compound & space group & case & theory & remark & result \\
\hline
the reaction Mo(N(CH3)2)3* → Mo(N(CH3)2)2* + N(CH3)2* on Mo/N-terminated β-Mo2N(001) & - & - & optB88-vdW//rev-vdW-DF2 & the same calculation in rev-vdW-DF2 missed its lab check; the program warned about an electronic state & Ea from the adsorbed reactant 0.88 eV \\
a rearranged form of amorphous InGaZnO4 with OH, after replacing 6.9 OH per nm² by Cl & - & 1.16 nm² cell & r2SCAN+rVV10 & a rebuilt layer, which a real surface needn't reach; one patch of a glass that a learned potential made & mean Bader charge (added Cl bonded to 1 Ga and 1 In) -0.59 e; mean Cl-In bond length (added Cl bonded to 1 Ga and 1 In) 2.557 Å; mean Cl-Ga bond length (added Cl bonded to 1 Ga and 1 In) 2.284 Å \\
SiOCN (amorphous, 11 at% H, model formula Si40O40N18C10H14) & - & reaction Si-C + H2 → Si-H + H-C of one molecule with one Si-C bond, at one 1.98 Å bond picked for a low product, with the attacked Si bonded to 3 O and 1 C, and the leaving C to 2 H and 2 Si at angles of 101°, 102° and 140° to the bond, at the transition state & r2SCAN+rVV10 & the glass is a bond-switching model; other bonds change too & Bader charge on the attacked Si atom 3.13 e; atoms-in-molecules (AIM) net charge of the leaving carbon -1.15 e; Bader charge of the molecule's attacking hydrogen -0.39 e; atoms-in-molecules (AIM) net charge of the transferred hydrogen 0.07 e \\
Al_5 cluster on 1L-MoS2 & - & unreacted with the surface & rev-vdW-DF2 & the same calculation in r2SCAN+rVV10 missed its lab check; a larger cell may hold a lower, longer shape & energy of the heaped or upright form less the flat-lying form 0.05 eV \\
amorphous HfO2 with 6.7 OH/nm² & - & methoxo(methyl)bis(methylcyclopentadienyl)hafnium adsorbed on a full inhibitor layer of (dimethylamino)trimethylsilane (bound by SiMe3(NMe2) + H* → SiC3H9* + C2H7N; 2.5 per nm²), 1.19 nm² cell & transition-state theory on HSE06-D3(BJ)//r2SCAN+rVV10 & not checked against measurements; one patch of a glass that a learned potential made; with estimated vibrations & Arrhenius activation energy Ea,des for desorption of the intact molecule, T = 250 °C 0.82 eV; log10 of the first-order rate constant for molecular desorption in s⁻¹ at 150 °C 9.0; log10 of the first-order rate constant for molecular desorption in s⁻¹ at 250 °C 10.8; log10 of the first-order rate constant for molecular desorption in s⁻¹ at 350 °C 12.1 \\
transition state of the gas-phase protolysis Cu(acac)2 + HI → Cu(acac)I + Hacac & - & doublet path; Hacac: acetylacetone (enol), acac: acetylacetonate & ωB97X-D3(BJ) & - & interatomic distance R(Cu-O) of the cleaving bond 1.96 Å; MBO of the breaking Cu–O bond 0.89; interatomic distance R(H-I) of the cleaving bond 2.02 Å; MBO of the breaking H–I bond 0.50; r(Cu–I) for the bond being formed 3.64 Å; Mayer bond order of the incipient Cu···I bond 0.07 \\
amorphous SiO2 with 4.1 OH/nm² & - & reaction O-H* + MoO2Cl2 → O-MoO2Cl* + HCl at a full inhibitor layer of (dimethylamino)trimethylsilane (bound by SiMe3(NMe2) + H* → SiC3H9* + C2H7N; 2.8 per nm²), 1.45 nm² cell, gas at 10 Pa & transition-state theory on optB88-vdW//r2SCAN+rVV10 & not checked against measurements; one patch of a glass that a learned potential made; the slab has a lower form; with estimated vibrations & Ea(from adsorbed state, 400 °C) in the Arrhenius rate law 1.15 eV; log10 of the rate constant from the adsorbed state in s⁻¹ at 400 °C 2.8; decadic logarithm of the reverse reaction rate constant, k in s⁻¹, at 400 °C 7.9; decadic logarithm of the reaction probability per incident molecule at 400 °C -10.5 \\
La-doped rutile TiO2 with 2 La replacing Ti and 2 interstitial Li per 8 formula units & - & lowest arrangement found, stress-free, space group Ima2, the ideal rutile cell's axes a ≤ b, single domain at 0 K and fixed strain & LDA & the same calculation in r2SCAN+rVV10 missed its lab check; the cell is polar, so this may be a frozen ferroelectric's response; undoped rutile TiO2 comes out much too soft & min. principal dielectric constant (static) 20.8; middle eigenvalue of the static dielectric tensor 29.1; largest eigenvalue of the static dielectric tensor 46.3 \\
the reaction Ta(CH3CH(CH2)CH3)Cl4* → TaCl4* + CH3CH(CH2)CH3* on Al-terminated Al3Ta(110) & - & - & harmonic transition-state theory on RPBE//rev-vdW-DF2 & the program warned about an electronic state & log10 of the reverse rate constant in s⁻¹ at 300 °C, per site at unit coverages -3.0 \\
bare Cu(111) & - & reaction C4H9S* + H2 → BuSH + H* at a full inhibitor layer of butanethiol (bound by BuSH → C4H9S* + ½ H2; 6.1 per nm²), 1.48 nm² cell, gas at 10 Pa & transition-state theory on optB88-vdW//r2SCAN+rVV10 & r2SCAN+rVV10 missed its lab check on layers' densities and losses; a higher saddle may lie on the way & log10 of the net rate per site in s⁻¹ at 150 °C, for this reaction in the absence of competing ones -12.2; log10 of the net rate per site in s⁻¹ at 250 °C, for this reaction in the absence of competing ones -8.6; log10 of the net rate per site in s⁻¹ at 350 °C, for this reaction in the absence of competing ones -6.5; log10 of the net rate per site in s⁻¹ at 450 °C, for this reaction in the absence of competing ones -5.1 \\
dissociation of adsorbed CH3CH(CH)NC(CH3)N into adsorbed CH3CH(C)NC(CH3)N and H on Co(0001) & - & - & r2SCAN+rVV10//rev-vdW-DF2 & the same calculation in rev-vdW-DF2 missed its lab check & Ea from the adsorbed reactant 0.80 eV \\
decomposition of adsorbed BHOH to adsorbed BH and adsorbed OH on the W(110) surface & - & - & optB88-vdW//rev-vdW-DF2 & the same calculation in rev-vdW-DF2 missed its lab check & Ea from the adsorbed reactant 0.91 eV \\
Si(100)-(2×1) with one OH and one H coadsorbed on each dimer in a non-alternating arrangement along the row & - & Sn atom (in C6H19N3Sn; bonded to 3 N, and to Si of the surface) of reacted Sn(NMe2)4 (split into C6H19N3Sn (with H from the slab, on Si) and C2H6N (on Si)), coverage 0.85 per nm² & r2SCAN ΔSCF on r2SCAN+rVV10 geometries & not checked against measurements; other products may be lower & core-level Sn 3d5/2 binding-energy shift (relative to Sn bonded to 4 N in gaseous Sn(NMe2)4) -0.38 eV; initial-state part of the Sn 3d5/2 shift (relative to Sn bonded to 4 N in gaseous Sn(NMe2)4) 1.29 eV; final-state (screening) part of the Sn 3d5/2 shift (relative to Sn bonded to 4 N in gaseous Sn(NMe2)4) -1.67 eV \\
aluminum oxide (Al2O3) & - & Al PKA, corundum structure, bonded to 6 O, 190-atom cell at 0 K, kicked about 3° off [10-10], 37° from pointing at a bonded neighbour, on a line that passes 0.6 Å from the Al atom 2.7 Å ahead, one trajectory after a recoil of 88.7 eV & PBEsol on r2SCAN geometries & not checked against measurements & E_stored (relaxed defect configuration) 7.68 eV \\
AlN(0001) face with θ_NH2 = 3/4 and θ_NH3 = 1/4 on the topmost Al sites & - & etch step *Al + *NH2 + HF(g) → *Al-F + NH3(g) (HF turning NH2 into NH3), 1.00 nm² cell & transition-state theory on RPBE//r2SCAN+rVV10 & not checked against measurements; a higher saddle may lie on the way; the polar slab has an unscreened field; the saddle covers only a later part of the step & log10 of the elementary-step rate per free surface site in s⁻¹ from the gas at p = 1 Torr and T = 25 °C -25.6; log10 of the elementary-step rate per free surface site in s⁻¹ from the gas at p = 1 Torr and T = 250 °C -13.9; log10 of the elementary-step rate per free surface site in s⁻¹ from the gas at p = 1 Torr and T = 600 °C -7.7; log10 rate constant for passage from the start of the path through the transition state (s⁻¹, T = 25 °C) -22.0; log10 rate constant for passage from the start of the path through the transition state (s⁻¹, T = 250 °C) -7.2; log10 rate constant for passage from the start of the path through the transition state (s⁻¹, T = 600 °C) 0.7 \\
the Hf adatom on Al/Hf-terminated CrB-type HfAl(001) & - & ideal cut & PBEsol & not checked against measurements; its lowest form is Hf on Al's site plus Al adatom; this ideal face wouldn't be stable in equilibrium & effective formation energy E_f,eff at T = 300 °C, referenced to the stoichiometric bulk 0.09 eV \\
free-standing (010) slab of antipolar orthorhombic (Pbca) Hf0.5Zr0.5O2 with 2 cation layers & - & indexed on a 10.0 × 5.2 × 5.1 Å cell, Hf and Zr in alternate planes, bare & LDA on r2SCAN+rVV10 geometries & not checked against measurements; the film left that phase as it relaxed, and what it became depends on the search & slab energy in excess of the bulk crystal divided by the total area of both surfaces 1.475 J/m2; energy above the bulk monoclinic (P21/c) polymorph 1194.7 meV per cation; absolute value of the vacuum-level discontinuity across the film 0.04 eV \\
bare TiN(100) surface & - & reaction Mo(C6H6)2 → C12H11Mo* + H* (by C-H scission, with the H going to the surface's N), 1.16 nm² cell & r2SCAN+rVV10 & - & final-state (FS) bond length of the new H–N bond 1.05 Å \\
isolated system of one neutral lithium atom and one neutral fluorine atom & - & lowest electronic state found, positive if the F end is positive & scalar-relativistic r2SCAN & - & permanent dipole moment (PDM) at R = 0.25 Å 5.39 D; permanent dipole moment (PDM) at R = 0.3 Å 5.25 D; permanent dipole moment (PDM) at R = 0.35 Å 5.10 D; permanent dipole moment (PDM) at R = 0.4 Å 4.95 D; permanent dipole moment (PDM) at R = 0.45 Å 4.81 D; permanent dipole moment (PDM) at R = 0.5 Å 4.60 D \\
diamond (C) & - & substitutional Al dopant (AlC), charge -1, no free-carrier scattering, 1e20 defects/cm³ & HSE06 (partly with r2SCAN force constants) + T-matrix and Boltzmann transport & the same calculation in r2SCAN missed its lab check on dopants that give free carriers & phonon thermal conductivity degradation (T = 300 K) 67 %; increase in thermal resistivity at 300 K 0.77 m K/kW \\
clean Si0.75Ge0.25(001)-(2×1) surface, pseudomorphically strained to Si (−1.0% strain) & - & reaction Al (adatom) + Si (top layer) → Al (top layer) + Si (adatom) (an adatom's exchange into the top layer), 2.36 nm² cell & RPBE//r2SCAN+rVV10 & not checked against measurements; one random arrangement of the alloy & activation energy 1.29 eV; reverse barrier height Eb,rev 1.01 eV \\
one K atom on a free-standing trigonal-prismatic (1H) NbS2 monolayer missing one S atom from its upper face & - & - & RPBE on rev-vdW-DF2 geometries & the same calculation in r2SCAN+rVV10 missed its lab check & energy at the top of the pass-through barrier, relative to the atom far from the sheet 3.22 eV; transition-state energy for passing through the sheet, relative to an adatom on the pristine sheet 6.39 eV \\
a free-standing (110) film of 12 cation layers cut from tetragonal (P42/nmc) ZrO2 & - & indexed on a 3.6 × 3.6 × 5.2 Å cell, bare & r2SCAN+rVV10 & not checked against measurements & E(parent bulk) − E(monoclinic P21/c bulk) 60.9 meV per cation \\
Sr-substituted m-phase HfO2 (P21/c) with a Sr cation fraction of 6.25% and a compensating O-vacancy fraction of 3.12% & - & clamped to the polar phase's (001) plane at -2% biaxial strain, in its own lowest orientation, one quasi-random Hf30Sr2O62 cell & LDA & not checked against measurements & calculated band gap (counting any defect levels) 3.5 eV \\
gallium nitride (GaN) & P6_3mc & deformation-type intrinsic stacking fault (I2) on (0001), in a short supercell & HSE06 on r2SCAN geometries & the same calculation in r2SCAN missed its lab check on alloys & fault energy per unit area 69.3 mJ/m² \\
reaction RuCl(CO)3(g) + e⁻ → Ru(CO)3⁺(g) + Cl(g) + 2e⁻ & - & - & CCSD(T)//ωB97X-D3(BJ) & not checked against measurements & thermodynamic threshold (T = 0 K) 10.96 eV \\
gas-phase ion-pair formation e⁻ + SbMe2(NCO) → SbMe2⁺ + NCO⁻ + e⁻ & - & - & PBE0-D3(BJ)//ωB97X-D3(BJ) & not checked against measurements & thermodynamic threshold (T = 0 K) 7.59 eV \\
the second transition state in the aqueous cleavage of the Ge-Si bond of Ge(SiH3)2F-SiH3 (a cluster model of SiGe) by water & - & 3 further explicit waters, in pure water, associative path; at this point: Ge-Si breaks and 2 H transfers & B3LYP-D4/C-PCM & - & internuclear distance of the scissile Ge–Si bond to the leaving group 3.813 Å; imaginary-mode frequency νi (magnitude) 812 cm⁻¹ \\
migration of the N atom deeper into Rh at its (110) surface & - & 1.6 N atoms/nm², from its most stable site on the surface to that up to 2.15 Å deep & r2SCAN+rVV10 + harmonic transition-state theory on rescaled rev-vdW-DF2 geometries and vibrations & - & log10 k (k in s⁻¹) at 200 °C 2.7; log10 k (k in s⁻¹) at 300 °C 4.5; log10 k (k in s⁻¹) at 400 °C 5.7 \\
O(2×1)/Mo(110) with threefold-hollow adsorption at θ_O = 0.5 & - & O atom (bonded to C and Hf, and to 2 Mo of the surface) of intact adsorbed Hf(OMe)4, coverage 0.89 per nm² & PBEsol ΔSCF on r2SCAN+rVV10 geometries & not checked against measurements & core-level O 1s binding-energy shift (relative to O bonded to C and Hf in gaseous Hf(OMe)4, after adding the adsorbate-free surface's work function) -0.25 eV \\
amorphous Si3N4 slab terminated by NH2 (4.3 nm⁻²) and NH (4.3 nm⁻²) & - & C atom (bonded to H, N and C; one of 2 alike) of intact adsorbed pyridine, coverage 0.86 per nm² & HSE06 ΔSCF on r2SCAN+rVV10 geometries & its lab check passed, but had no case like this; one small patch, and a learned potential made the glass; the surface is metastable, as it has a lower form; less sure, as electrons probably drifted into a level that the hole pulls down & C 1s core ionization energy (relative to the vacuum level of the surface with no adsorbate, calibrated using one experimental peak) 290.30 eV \\
gaseous IrF3(OH) & - & name: trifluoro(hydroxo)iridium & CCSD(T)//ωB97X-D3(BJ) & not checked against measurements; includes a large, rough spin-orbit shift & VIE 11.48 eV \\